Calculated properties

crystal	symmetry	case	theory	result
MgFeGe2O6	C2/c	-	harmonic phonons in HSE06 (with PBEsol+U's Born charges)	one-dimensional root-mean-square displacement of magnesium at 298 K (HSE06) 0.079 Å; centroid of the Mg partial vibrational density of states (VDOS) in HSE06 301 cm⁻¹
calcium cadmium fluoride (CaCdF4)	I4_1/amd, #141	-	r2SCAN+rVV10, without spin-orbit coupling, over all directions	electron effective mass m* 0.54 m₀
Zr4BN3	Pm-3m, #221	-	r2SCAN	ΔEf -1.67 eV/atom
Si3As4	P-43m, #215	-	r2SCAN+rVV10	volume per atom 21.4 A^3/atom
chalcopyrite magnesium germanium diarsenide	-	-	r2SCAN, of the electrons alone, at long wavelengths	birefringence Δn 0.138; refr. index 3.151
Ac3Fe2O9	P-3m1	-	r2SCAN+U	ΔEf -2.67 eV/atom
Ti5Te4	I4/m	-	r2SCAN	CIELAB chroma 15; CIELAB lightness 71; color coordinate a* 1; color coordinate b* 15; minimum ħω_p over polarizations 0.81 eV; middle principal plasma frequency normalised by the highest 0.66
neodymium platinum germanide (NdPtGe)	I4_1md, #109	-	Meep, on r2SCAN	wire-grid PER at 365 nm 22.3 dB; transmission of the wire grid at 365 nm 67 %
Pr2C2H	C2/m	-	r2SCAN	ΔEf -0.42 eV/atom
CrAu4	I4/m	(121) surface	r2SCAN	surface energy per unit area 1.02 J/m²
hafnium germanide (Hf5Ge3)	P6_3/mcm, #193	-	r2SCAN, from the optical spectrum	conduction-electron plasma energy 3.10 eV
CdAlBiTe	R3m	-	r2SCAN	density 5.89 g/cm³; decomposition energy ΔEd (compound minus competing phases) 2 meV atom⁻¹; E_coh per atom 2.59 eV/atom
SrCu2GeS4	P3_221, #154	-	r2SCAN+rVV10	magnetization M 0.00 μB per atom
K2Mg2Si2O7	P-31m, #162	-	HSE06	computed Eg (direct) 7.10 eV
thallium iron fluoride (TlFeF6)	R-3, #148	-	HSE06 with independent particles, at long wavelengths	long-wavelength birefringence in the independent-particle approximation with HSE06 bands 0.007; static refractive index (HSE06, independent-particle approximation) 1.53
ScMgIn	P63/mmc	-	r2SCAN	compression modulus 62 GPa